Simulation summary

With rev-vdW-DF2, we obtain for the band of the O-H stretch of weakly hydrogen-bonded OH bonded to Si (mixed with the O-H stretch of hydrogen-bonded OH bonded to Hf; one mode per cell) at the reacting site after the step O-HfBr3* + H2O → O-HfBr2(OH)* + HBr (earlier: HfBr4 binds at O-H and loses Br as HBr) on α-cristobalite SiO2(101) surface with 4.9 single silanol groups per nm² (1.6 nm² cell) (remark: such values missed their lab check in r2SCAN+rVV10; the product may have lower forms) a harmonic wavenumber of 3517 cm-1.

Calculations on the reaction Hf-O + H2S → Hf-SH + H-O of one molecule with one Hf-O bond in vitreous HfO2 (at one 2.08 Å bond picked for a low transition state and for a low product, with the attacked Hf bonded to 6 O, and the leaving O to 3 Hf at angles of 106° and 147° to the bond) with PBE0-D3(BJ) on r2SCAN+rVV10 geometries (remark: barely checked against measurements; a learned potential made the glass; other bonds change too; probably about 0.2 eV too low, to judge by coupled cluster on molecules; the search is unsure in glasses with a metal; the highest of 2 saddles; the attacked bond doesn't fully break; a higher saddle may lie on the way) yield a transition-state energy (relative to the free gas and the empty glass) of 1.22 eV and an activation barrier (from the molecule's lowest state beside the bond) of 1.07 eV.